Mn in fcc Cu (at the Σ5 (001) twist GB) (substituted for Cu, areal solute concentration 3.13 atoms/nm²) was studied in r2SCAN + Landauer transport (remark: this method missed its lab check on pure metals' clean boundaries; what a magnetic solute adds depends strongly on the functional; may not be converged), where its RA of the spin-up channel alone equals 0.321 fΩ m² and its specific resistance, ↓ spin channel only equals 0.620 fΩ m².